Relaxed structures from a DFT study of chd adsorbed on Ru(0001) precovered with 1.9 (Cp) per nm²

They can include metastable forms and reference structures, such as a clean host or a free molecule. Learned potentials proposed many of the starting structures, and made any amorphous part.

A slab (C21H23Ru100), relaxed in rev-vdW-DF2 with the first 50 atoms held:
144
Lattice="13.5531 0 0 -6.7765 11.7373 0 0 0 22.5" pbc="T T F"
Ru 0 1.565 6
Ru 2.711 1.565 6
Ru 5.421 1.565 6
Ru 8.132 1.565 6
Ru 10.842 1.565 6
Ru -1.355 3.912 6
Ru 1.355 3.912 6
Ru 4.066 3.912 6
Ru 6.777 3.912 6
Ru 9.487 3.912 6
Ru -2.711 6.26 6
Ru 0 6.26 6
Ru 2.711 6.26 6
Ru 5.421 6.26 6
Ru 8.132 6.26 6
Ru -4.066 8.607 6
Ru -1.355 8.607 6
Ru 1.355 8.607 6
Ru 4.066 8.607 6
Ru 6.776 8.607 6
Ru -5.421 10.955 6
Ru -2.711 10.955 6
Ru 0 10.955 6
Ru 2.711 10.955 6
Ru 5.421 10.955 6
Ru 1.355 0.782 8.138
Ru 4.066 0.782 8.138
Ru 6.777 0.782 8.138
Ru 9.487 0.782 8.138
Ru 12.198 0.782 8.138
Ru 0 3.13 8.138
Ru 2.711 3.13 8.138
Ru 5.421 3.13 8.138
Ru 8.132 3.13 8.138
Ru 10.843 3.13 8.138
Ru -1.355 5.477 8.138
Ru 1.355 5.477 8.138
Ru 4.066 5.477 8.138
Ru 6.777 5.477 8.138
Ru 9.487 5.477 8.138
Ru -2.711 7.825 8.138
Ru 0 7.825 8.138
Ru 2.711 7.825 8.138
Ru 5.421 7.825 8.138
Ru 8.132 7.825 8.138
Ru -4.066 10.172 8.138
Ru -1.355 10.172 8.138
Ru 1.355 10.172 8.138
Ru 4.066 10.172 8.138
Ru 6.777 10.172 8.138
Ru 9.483 3.91 10.248
Ru -0.003 1.565 10.276
Ru 2.702 1.56 10.282
Ru 5.422 1.563 10.298
Ru 8.131 1.555 10.263
Ru 10.844 1.571 10.295
Ru -1.353 3.918 10.274
Ru 1.356 3.913 10.256
Ru 4.063 3.911 10.27
Ru 6.765 3.913 10.271
Ru -2.707 6.255 10.262
Ru 0 6.261 10.282
Ru 2.713 6.251 10.27
Ru 5.416 6.258 10.26
Ru 8.134 6.258 10.276
Ru -4.058 8.61 10.28
Ru -1.353 8.612 10.272
Ru 1.358 8.604 10.29
Ru 4.073 8.6 10.268
Ru 6.784 8.62 10.274
Ru -5.414 10.957 10.264
Ru -2.706 10.953 10.263
Ru 0.003 10.954 10.273
Ru 2.709 10.95 10.26
Ru 5.421 10.957 10.259
Ru 4.056 0.798 12.331
Ru 9.489 0.761 12.347
Ru 12.192 0.772 12.321
Ru 5.396 3.115 12.317
Ru 8.114 3.124 12.306
Ru 0.025 3.157 12.316
Ru 2.699 3.152 12.318
Ru 1.369 5.474 12.324
Ru 9.506 5.474 12.347
Ru -2.691 7.837 12.323
Ru 0.017 7.812 12.326
Ru 2.686 7.803 12.312
Ru 8.164 7.818 12.31
Ru -1.366 10.146 12.326
Ru 4.083 10.166 12.318
Ru 1.356 0.817 12.399
Ru 6.759 0.786 12.437
Ru 10.858 3.123 12.393
Ru -1.321 5.493 12.432
Ru 4.057 5.463 12.442
Ru 6.769 5.453 12.351
Ru 5.403 7.828 12.364
Ru -4.067 10.127 12.382
Ru 1.356 10.138 12.407
Ru 6.809 10.172 12.374
H 3.71 0.763 14.397
C 10.024 3.917 14.446
C 6.447 6.875 14.429
C 7.431 10.318 14.448
C 0.445 0.015 14.475
C 9.045 0.556 14.462
C 7.657 1.06 14.507
C 11.401 3.48 14.499
C -1.312 4.697 14.532
C 4.915 5.1 14.544
C 6.353 5.424 14.479
C 9.972 5.382 14.46
C -2.181 5.84 14.512
C 5.116 7.453 14.489
C -4.685 9.903 14.467
C 0.776 10.444 14.523
C 2.162 10.827 14.475
C -0.027 11.683 14.531
C 1.527 0.952 14.58
C 4.168 6.323 14.551
H 12.978 0.376 14.689
H 7.344 7.42 14.738
H -4.58 8.837 14.738
H 9.191 3.306 14.797
H 2.976 10.185 14.822
H 1.234 1.967 14.871
H 7.392 2.039 14.912
H 4.54 4.157 14.944
H -1.898 6.82 14.903
H 9.838 1.049 15.033
H 11.709 2.55 14.982
H -0.309 4.71 14.961
H 7.099 4.816 14.996
H 9.194 5.906 15.024
H 3.163 6.42 14.962
H 4.916 8.399 14.995
H 0.422 9.51 14.96
H 6.701 9.722 15.016
H -1.02 11.732 14.974
C 2.874 0.5 15.116
H -2.802 10.389 15.447
C -3.845 10.744 15.432
H 3.131 1.098 16.012
H -4.251 10.594 16.456

A slab (C21H23Ru100), relaxed in rev-vdW-DF2 with the first 50 atoms held:
144
Lattice="13.5531 0 0 -6.7765 11.7373 0 0 0 22.5" pbc="T T F"
Ru 0 1.565 6
Ru 2.711 1.565 6
Ru 5.421 1.565 6
Ru 8.132 1.565 6
Ru 10.842 1.565 6
Ru -1.355 3.912 6
Ru 1.355 3.912 6
Ru 4.066 3.912 6
Ru 6.777 3.912 6
Ru 9.487 3.912 6
Ru -2.711 6.26 6
Ru 0 6.26 6
Ru 2.711 6.26 6
Ru 5.421 6.26 6
Ru 8.132 6.26 6
Ru -4.066 8.607 6
Ru -1.355 8.607 6
Ru 1.355 8.607 6
Ru 4.066 8.607 6
Ru 6.776 8.607 6
Ru -5.421 10.955 6
Ru -2.711 10.955 6
Ru 0 10.955 6
Ru 2.711 10.955 6
Ru 5.421 10.955 6
Ru 1.355 0.782 8.138
Ru 4.066 0.782 8.138
Ru 6.777 0.782 8.138
Ru 9.487 0.782 8.138
Ru 12.198 0.782 8.138
Ru 0 3.13 8.138
Ru 2.711 3.13 8.138
Ru 5.421 3.13 8.138
Ru 8.132 3.13 8.138
Ru 10.843 3.13 8.138
Ru -1.355 5.477 8.138
Ru 1.355 5.477 8.138
Ru 4.066 5.477 8.138
Ru 6.777 5.477 8.138
Ru 9.487 5.477 8.138
Ru -2.711 7.825 8.138
Ru 0 7.825 8.138
Ru 2.711 7.825 8.138
Ru 5.421 7.825 8.138
Ru 8.132 7.825 8.138
Ru -4.066 10.172 8.138
Ru -1.355 10.172 8.138
Ru 1.355 10.172 8.138
Ru 4.066 10.172 8.138
Ru 6.777 10.172 8.138
Ru 2.709 6.275 10.249
Ru -1.362 8.607 10.242
Ru 0.004 1.576 10.255
Ru 2.711 1.568 10.283
Ru 5.427 1.574 10.278
Ru 8.141 1.567 10.265
Ru 10.833 1.565 10.275
Ru -1.365 3.91 10.289
Ru 1.362 3.909 10.268
Ru 4.064 3.919 10.267
Ru 6.778 3.914 10.275
Ru 9.486 3.904 10.284
Ru -2.709 6.257 10.287
Ru -0.001 6.256 10.282
Ru 5.424 6.262 10.285
Ru 8.126 6.259 10.283
Ru -4.068 8.605 10.257
Ru 1.353 8.615 10.261
Ru 4.073 8.617 10.259
Ru 6.779 8.601 10.263
Ru 5.427 10.948 10.265
Ru -5.427 10.957 10.262
Ru -2.711 10.954 10.277
Ru 0.006 10.959 10.275
Ru 2.712 10.953 10.289
Ru 4.097 0.804 12.306
Ru 6.759 0.804 12.314
Ru 9.535 0.778 12.343
Ru 12.217 0.779 12.295
Ru 0.003 3.125 12.315
Ru 5.41 3.103 12.32
Ru -1.359 5.485 12.324
Ru 6.769 5.504 12.321
Ru 9.511 5.515 12.34
Ru -2.714 7.816 12.322
Ru -0.011 7.83 12.35
Ru 5.41 7.833 12.325
Ru 8.118 7.801 12.322
Ru 2.752 7.856 12.31
Ru -4.066 10.166 12.335
Ru 4.082 10.162 12.322
Ru 1.353 0.762 12.418
Ru 2.713 3.116 12.436
Ru 10.868 3.125 12.439
Ru 1.353 5.47 12.357
Ru 4.071 5.492 12.365
Ru -1.352 10.192 12.381
Ru 1.379 10.198 12.435
Ru 6.759 10.151 12.397
Ru 8.102 3.192 12.474
H 9.51 5.819 14.237
C 9.767 2.162 14.371
C 2.683 5.839 14.429
C -1.1 9.024 14.429
C -4.423 10.417 14.445
C 2.053 0.126 14.491
C 0.626 0.303 14.533
H 9.949 1.071 14.509
C 8.4 2.629 14.542
C 2.019 3.588 14.515
C 3.458 3.624 14.521
C 1.516 4.975 14.47
C 3.893 5.033 14.48
C 0.168 8.293 14.458
C 1.228 9.317 14.518
C 7.832 9.733 14.464
C -0.846 10.447 14.489
C 0.623 10.619 14.525
C 6.775 10.705 14.53
C 10.878 3.058 14.609
C 8.142 4.036 14.573
H 2.667 6.883 14.749
H -2.037 8.56 14.752
H 7.715 8.695 14.788
H 2.763 0.849 14.897
H 7.638 1.92 14.876
H 11.81 2.568 14.916
H 4.083 2.836 14.944
H 7.143 4.329 14.913
H 2.22 9.125 14.929
H 0.129 1.167 14.977
H 1.441 2.782 14.966
C 9.254 4.986 14.981
H 0.593 5.262 14.98
H 4.788 5.383 14.998
H 0.25 7.361 15.023
H -3.587 10.011 15.02
H 5.798 10.511 14.973
H -1.524 11.156 14.968
H 1.101 11.489 14.976
C 10.551 4.301 15.413
H -2.168 5.022 15.36
H 8.875 5.627 15.8
H 10.45 4.003 16.478

A slab (C21H23Ru100), relaxed in rev-vdW-DF2 with the first 50 atoms held:
144
Lattice="13.5531 0 0 -6.7765 11.7373 0 0 0 22.5" pbc="T T F"
Ru 0 1.565 6
Ru 2.711 1.565 6
Ru 5.421 1.565 6
Ru 8.132 1.565 6
Ru 10.842 1.565 6
Ru -1.355 3.912 6
Ru 1.355 3.912 6
Ru 4.066 3.912 6
Ru 6.777 3.912 6
Ru 9.487 3.912 6
Ru -2.711 6.26 6
Ru 0 6.26 6
Ru 2.711 6.26 6
Ru 5.421 6.26 6
Ru 8.132 6.26 6
Ru -4.066 8.607 6
Ru -1.355 8.607 6
Ru 1.355 8.607 6
Ru 4.066 8.607 6
Ru 6.776 8.607 6
Ru -5.421 10.955 6
Ru -2.711 10.955 6
Ru 0 10.955 6
Ru 2.711 10.955 6
Ru 5.421 10.955 6
Ru 1.355 0.782 8.138
Ru 4.066 0.782 8.138
Ru 6.777 0.782 8.138
Ru 9.487 0.782 8.138
Ru 12.198 0.782 8.138
Ru 0 3.13 8.138
Ru 2.711 3.13 8.138
Ru 5.421 3.13 8.138
Ru 8.132 3.13 8.138
Ru 10.843 3.13 8.138
Ru -1.355 5.477 8.138
Ru 1.355 5.477 8.138
Ru 4.066 5.477 8.138
Ru 6.777 5.477 8.138
Ru 9.487 5.477 8.138
Ru -2.711 7.825 8.138
Ru 0 7.825 8.138
Ru 2.711 7.825 8.138
Ru 5.421 7.825 8.138
Ru 8.132 7.825 8.138
Ru -4.066 10.172 8.138
Ru -1.355 10.172 8.138
Ru 1.355 10.172 8.138
Ru 4.066 10.172 8.138
Ru 6.777 10.172 8.138
Ru -1.354 3.908 10.241
Ru -0.002 1.567 10.268
Ru 2.706 1.572 10.298
Ru 5.411 1.577 10.274
Ru 8.125 1.568 10.288
Ru 10.834 1.558 10.284
Ru 1.344 3.916 10.256
Ru 4.066 3.909 10.261
Ru 6.782 3.914 10.252
Ru 9.486 3.934 10.291
Ru -2.701 6.265 10.267
Ru -0.01 6.257 10.298
Ru 2.712 6.251 10.284
Ru 5.428 6.257 10.285
Ru 8.141 6.253 10.289
Ru -4.071 8.61 10.255
Ru -1.357 8.611 10.278
Ru 1.355 8.606 10.271
Ru 4.063 8.616 10.252
Ru 6.777 8.609 10.264
Ru -5.426 10.955 10.269
Ru -2.717 10.961 10.274
Ru -0.002 10.952 10.268
Ru 2.708 10.953 10.268
Ru 5.421 10.958 10.268
Ru 1.366 0.784 12.317
Ru 4.019 0.76 12.326
Ru 9.482 0.813 12.314
Ru 0.006 3.122 12.311
Ru 8.14 3.124 12.327
Ru 10.836 3.128 12.32
Ru 1.35 5.49 12.325
Ru 4.065 5.505 12.347
Ru 6.795 5.503 12.335
Ru 0.049 7.804 12.316
Ru 2.706 7.823 12.316
Ru 5.439 7.819 12.31
Ru 8.096 7.84 12.312
Ru -2.761 7.857 12.346
Ru -4.078 10.153 12.32
Ru 6.789 0.787 12.356
Ru 12.201 0.779 12.409
Ru 2.7 3.13 12.427
Ru 5.423 3.128 12.386
Ru 9.458 5.507 12.44
Ru -1.372 10.147 12.366
Ru 4.077 10.149 12.353
Ru 1.347 10.165 12.436
Ru 6.798 10.164 12.423
Ru -1.309 5.456 12.477
H 10.827 2.869 14.232
C -3.085 6.491 14.333
C -1.099 11.514 14.433
C 11.415 0.046 14.476
C 7.002 0.378 14.479
C 12.799 0.438 14.531
C 3.403 2.99 14.541
C 4.875 3.161 14.498
C 2.806 4.298 14.513
C 5.126 4.588 14.45
C 3.869 5.308 14.486
C -1.697 6.069 14.514
H -3.302 7.575 14.482
C 0.459 9.765 14.543
C 5.931 9.822 14.519
C -0.981 10.07 14.496
C 4.544 10.314 14.461
C 6.83 10.938 14.546
C 1.188 10.999 14.538
C -1.393 4.67 14.577
C 9.391 5.564 14.61
H 4.764 0.303 14.728
H 6.079 5.039 14.75
H 10.604 0.685 14.835
H -0.395 4.417 14.948
H 1.804 4.516 14.887
H 8.444 6.028 14.911
H 3.758 6.293 14.941
H -0.977 6.807 14.879
H 0.854 8.831 14.945
H 6.187 8.83 14.893
H 7.203 1.319 14.994
H -0.402 1.367 14.983
H 2.925 2.129 15.011
H 5.542 2.491 15.041
C 11.074 3.688 14.99
H -1.73 9.447 14.987
H 3.764 9.791 15.022
H -5.714 10.898 14.956
H 2.172 11.11 14.985
H 8.946 3.597 15.384
C 9.761 4.342 15.423
H 11.466 3.058 15.81
H 9.86 4.652 16.484

A slab (C21H23Ru100), relaxed in rev-vdW-DF2 with the first 50 atoms held:
144
Lattice="13.5531 0 0 -6.7765 11.7373 0 0 0 22.5" pbc="T T F"
Ru 0 1.565 6
Ru 2.711 1.565 6
Ru 5.421 1.565 6
Ru 8.132 1.565 6
Ru 10.842 1.565 6
Ru -1.355 3.912 6
Ru 1.355 3.912 6
Ru 4.066 3.912 6
Ru 6.777 3.912 6
Ru 9.487 3.912 6
Ru -2.711 6.26 6
Ru 0 6.26 6
Ru 2.711 6.26 6
Ru 5.421 6.26 6
Ru 8.132 6.26 6
Ru -4.066 8.607 6
Ru -1.355 8.607 6
Ru 1.355 8.607 6
Ru 4.066 8.607 6
Ru 6.776 8.607 6
Ru -5.421 10.955 6
Ru -2.711 10.955 6
Ru 0 10.955 6
Ru 2.711 10.955 6
Ru 5.421 10.955 6
Ru 1.355 0.782 8.138
Ru 4.066 0.782 8.138
Ru 6.777 0.782 8.138
Ru 9.487 0.782 8.138
Ru 12.198 0.782 8.138
Ru 0 3.13 8.138
Ru 2.711 3.13 8.138
Ru 5.421 3.13 8.138
Ru 8.132 3.13 8.138
Ru 10.843 3.13 8.138
Ru -1.355 5.477 8.138
Ru 1.355 5.477 8.138
Ru 4.066 5.477 8.138
Ru 6.777 5.477 8.138
Ru 9.487 5.477 8.138
Ru -2.711 7.825 8.138
Ru 0 7.825 8.138
Ru 2.711 7.825 8.138
Ru 5.421 7.825 8.138
Ru 8.132 7.825 8.138
Ru -4.066 10.172 8.138
Ru -1.355 10.172 8.138
Ru 1.355 10.172 8.138
Ru 4.066 10.172 8.138
Ru 6.777 10.172 8.138
Ru -1.351 3.911 10.235
Ru 6.781 3.913 10.243
Ru -0.005 1.564 10.275
Ru 2.705 1.567 10.293
Ru 5.41 1.567 10.266
Ru 8.129 1.566 10.287
Ru 10.837 1.56 10.283
Ru 1.35 3.917 10.264
Ru 4.066 3.916 10.252
Ru 9.49 3.937 10.288
Ru -2.699 6.263 10.276
Ru -0.013 6.257 10.288
Ru 2.707 6.259 10.28
Ru 5.42 6.255 10.283
Ru 8.138 6.252 10.286
Ru -4.076 8.611 10.262
Ru -1.356 8.616 10.272
Ru 1.355 8.614 10.275
Ru 4.064 8.616 10.264
Ru 6.776 8.603 10.267
Ru -5.425 10.953 10.266
Ru -2.717 10.96 10.27
Ru -0.002 10.95 10.263
Ru 2.707 10.957 10.267
Ru 5.425 10.962 10.267
Ru 1.381 0.796 12.32
Ru 4.015 0.788 12.334
Ru 6.78 0.796 12.342
Ru 9.484 0.819 12.314
Ru 0.033 3.138 12.313
Ru 2.687 3.123 12.323
Ru 5.407 3.145 12.342
Ru 8.159 3.13 12.322
Ru 10.837 3.13 12.318
Ru 1.374 5.499 12.319
Ru 0.052 7.809 12.312
Ru 2.692 7.825 12.316
Ru 5.427 7.819 12.305
Ru 8.132 7.854 12.309
Ru -4.079 10.154 12.322
Ru 12.205 0.782 12.406
Ru 4.029 5.502 12.422
Ru 6.773 5.493 12.406
Ru 9.495 5.504 12.432
Ru -2.75 7.875 12.353
Ru -1.371 10.154 12.361
Ru 1.341 10.181 12.442
Ru 4.076 10.161 12.351
Ru 6.799 10.161 12.426
Ru -1.286 5.463 12.474
H 11.033 2.929 14.274
C -2.821 6.523 14.316
H -3.029 7.62 14.441
C -1.122 11.587 14.418
C 11.409 0.043 14.479
C 12.794 0.431 14.529
C 6.969 0.465 14.473
C 5.256 3.593 14.452
C 6.479 4.4 14.456
C 4.136 4.549 14.489
C 6.135 5.802 14.501
C 4.658 5.889 14.518
C -1.446 6.095 14.517
C 5.92 9.816 14.513
C 0.456 9.854 14.548
C -0.989 10.143 14.49
C 4.532 10.313 14.464
C 6.822 10.931 14.545
C 1.168 11.097 14.536
C -1.162 4.69 14.571
C 9.642 5.615 14.608
H 4.731 0.371 14.698
H 10.602 0.691 14.829
H 7.432 4.006 14.806
H -0.699 6.836 14.819
H 3.147 4.277 14.864
H -0.146 4.42 14.878
H 8.721 6.114 14.925
H 6.174 8.829 14.902
H -0.4 1.359 14.973
H 7.148 1.415 14.979
H 5.201 2.657 15.015
C 11.304 3.734 15.031
H 6.759 6.551 14.992
H 4.122 6.733 14.957
H 0.86 8.932 14.969
H -1.729 9.52 14.997
H 3.747 9.793 15.021
H -5.724 10.89 14.959
H 2.153 11.221 14.979
H 9.21 3.692 15.534
C 10.024 4.432 15.478
H 11.698 3.109 15.855
H 10.175 4.807 16.512
